{"compound": "diamond cubic Si", "space_group": "Fd-3m", "system": "interstitial Ir, charge 0, spin 1/2, about Cs symmetry, nucleus: Si with 4 Si at 2.33 to 2.53 Å and 1 Ir at 2.38 Å, 4.69 Å from the atom with the most spin", "method": "r²SCAN on HSE06 geometries", "local spin population from Voronoi analysis [electrons]": 0.123}
{"compound": "4H-SiC", "system": "titanium interstitial defect (Tiᵢ), 4H polytype, charge +1, spin 3/2, about C3v symmetry, nucleus: Si with 4 C at 1.86 to 1.97 Å and 1 Ti at 2.47 Å, 2.47 Å from the atom with the most spin, mean of 3 alike", "method": "DD-PBE0 on HSE06 geometries", "local spin population from Voronoi analysis [electrons]": 0.075}